DFT results

compound	case	method	length of the newly formed Ni-N bond in the product [Å]
β-Si₃N₄(0001) with 6.0 surface NH₂ and 6.0 surface NH species per square nanometre	reaction Ni(CO)4 → Ni(CO)3* + CO (neutral ligand's displacement), 1.50 nm² cell	r2SCAN+rVV10	2.09